formula & symmetry & system & functional & average DOS within approximately ±0.2 eV of the Fermi level [states/eV per atom] \\
\hline
CuZn3Ga (110) surface & #63 & 8.1 Å thin film & PBEsol & 0.317 \\